Computed values

an O vacancy holding one H in amorphous InGaZnO4 of low density (4.75 g/cm³), charge 0, with H bonded to In at 1.76 Å, In at 2.37 Å, and 2.40 Å from the nearest O | r²SCAN (remark: a learned potential made the glass) | Bader charge of H: -0.40 e